First-principles data

According to r2SCAN+rVV10, a free-standing (010) slab of polar orthorhombic (Pca21) ZrO2 with 6 cation layers (polar axis c, 2×1 cell, bare, doped with 2 Gd for Zr and 1 O vacancy per 54 Å² cell, dopants in the second cation layer) (remark: not checked against measurements; the doped film is only metastable) has a solution energy (taking up bixbyite Gd2O3 and giving off monoclinic ZrO2) of -0.001 eV per Gd and a change on doping in the vacuum-level step (face near the dopants minus far face) of 0.29 eV.